Simulation summary

According to r2SCAN, PbSn3O8 (space group Pm, #6) has a calculated density of 7.900 g cm⁻³, an average nearest-neighbor distance ⟨dNN⟩ of 2.116 Å, an a-axis length of 5.443 Å, a lattice parameter b of 3.376 Å, a c of 7.909 Å and a β angle of the conventional unit cell of 90.02 °.
At the TM level, the (110) surface of Pt2Pd2Sn (space group C2/m) (10.2 Å film) shows a work function φ of 4.86 eV.
At the PBEsol level, a slab model of the (100) surface of Al2Mo2Ti (about 10 Å thick (on the ordered crystal's own axes), with Ge for the outermost Al) shows an average nearest-neighbor distance ⟨dNN⟩ of 2.539 Å, a vertical height h between the lowest and highest atoms of 8.679 Å and a first-neighbor distance from a substitutional site to the film's host atoms of 2.531 Å.
According to HSE06, the neutral V(Ca) defect in ZnLa2Ca (space group Immm, #71) (36-atom cell, from the pure elements) (remark: doubtful: it includes the strain energy of another functional's geometry) has a defect formation energy of 1.14 eV.
At the r2SCAN level, Cr2CoGe (space group F-43m) shows a N(E) within ~0.2 eV of EF of 0.541 states/eV per atom, an average vF of 1.832 10⁵ m/s, a near-EF spin polarization of 99.14 % and a largest single-site spin moment (m_max) of 3.170 μB.
According to TM, Pd4As(101) surface (space group P-421c, #114) (7.6 Å film) has a work function φ of 4.55 eV.
At the r2SCAN+D3(BJ)-ATM level, the neutral Ti(Nb) defect (next to 4 Nb and 10 Ti) in Mo2Nb5Ti5 (space group C2/m, #12) (36-atom cell) shows a N(E) within ~0.4 eV of EF of 1.367 states/eV per atom.
According to r2SCAN, the Si(Ga) defect (site 2 of 3) in ordered Ga0.375Al0.625Sb (space group R3m, #160) (16.7% Si) has an a-axis length of 4.379 Å, a c of 84.60 Å, an average bond length at the dopant site (4 nearest neighbors) of 2.607 Å and a relative change in mean atomic volume of 0.113 %.